According to r2SCAN, Mg14FeZn (space group P-6m2) has an electrons per atom (filled shells, Fe 3d) of 6.8, a band centre from the Fermi level (filled shells, Fe 3d) of -2.93 eV, an electrons per atom (filled shells, Zn 3d) of 10 and a band centre from the Fermi level (filled shells, Zn 3d) of -7.41 eV.
According to r2SCAN, Ag5PdSe5 (space group C2/m) has a resistivity times mean free path along worst axis of 35.2 ×10⁻¹⁶ Ω m².
At the r²SCAN+rVV10 level, K4BeBi2 (space group R-3m) shows an electrons per atom (filled shells, K 3p) of 6.0, a band centre from the valence band top (filled shells, K 3p) of -14.66 eV, an electrons per atom (filled shells, Bi 6s) of 1.7, a band centre from the valence band top (filled shells, Bi 6s) of -9.62 eV, an electrons per atom (filled shells, Bi 6p) of 4.3 and a band centre from the valence band top (filled shells, Bi 6p) of -0.86 eV.
At the r2SCAN level, LaAg2GaAl (space group P4/nmm) shows a resistivity times mean free path along worst axis of 20.2 ×10⁻¹⁶ Ω m².